First-principles data

Within DFT-HSE06, C interstitial near SiO2 on polar-face 4H-SiC (3.3 Å into the amorphous SiO2 from interface 1, the Si face, (0001), of 4H-SiC against SiO2, bonded to 1 O + 1 Si at charge +2, bonded to 1 O + 2 Si at charge -2) (remark: one site in one model; this method missed its lab check) is found to have an isotropic C-13 hyperfine coupling of the atom with the largest spin density, charge state +1 of 316.3 MHz.